1. monoclinic HfO<sub>2</sub> (P2<sub>1</sub>/c, no. 14), tin incorporated on the hafnium sublattice adjacent to a copper interstitial defect (Sn<sub>Hf</sub>–Cu<sub>i</sub>): r2SCAN meta-GGA binding energy (positive if they attract) (Sn_Hf(0) + Cu_i(+3) → Sn_Hf–Cu_i(+3)) 0.13 eV, binding energy (positive if they attract) (Sn_Hf(0) + Cu_i(+2) → Sn_Hf–Cu_i(+2)) 0.07 eV, binding energy (positive if they attract) (Sn_Hf(0) + Cu_i(+1) → Sn_Hf–Cu_i(+1)) 0.05 eV, binding energy (positive if they attract) (Sn_Hf(-2) + Cu_i(+1) → Sn_Hf–Cu_i(-1)) 0.88 eV